Calculated properties

non-crystalline InGaZnO₄, O atom (bonded to 2 In and 1 Ga at 1.90 to 2.17 Å), sample 1, generated by quenching, no defect introduced | r²SCAN (remark: such values missed their lab check; a learned potential made the glass) | quadrupole coupling C_Q of ¹⁷O 5.19 MHz | field-gradient asymmetry η 0.15